Within r2SCAN50, monoclinic Pb3SnSeTe2S (C2) (remark: doubtful: it includes the strain energy of another functional's geometry) is found to have an E_rel (reference: Pmm2 ordering, 46% unlike pairs) of -18.88 meV atom⁻¹.